Within r²SCAN+rVV10, Ba2MnSe3 (Cmcm) is found to have a gap slope with pressure of -65.2 meV/GPa, a theoretical gap slope with log volume of 1.76 eV, a theoretical least direct gap slope with log volume of 1.71 eV, a log moment slope with log volume of 0.05 and a hydrostatic bulk modulus of 26.9 GPa.
C13H7Cl2FO2 (P21) was studied in r²SCAN+rVV10, where its gap slope with pressure equals -159 meV/GPa, its theoretical gap slope with log volume equals 1.82 eV, its theoretical least direct gap slope with log volume equals 1.81 eV and its hydrostatic bulk modulus equals 11.4 GPa.
K6Pb2O5 (P-1) was studied in r²SCAN, where its gap slope with pressure equals 73.1 meV/GPa, its theoretical gap slope with log volume equals -1.83 eV, its theoretical least direct gap slope with log volume equals -1.91 eV and its hydrostatic bulk modulus equals 25.1 GPa.
Within r²SCAN, RbPdF3 (Pm-3m) is found to have a gap slope with pressure of -11.3 meV/GPa, a theoretical gap slope with log volume of 0.85 eV, a theoretical least direct gap slope with log volume of -1.23 eV, a log moment slope with log volume of 0.40 and a hydrostatic bulk modulus of 75.1 GPa.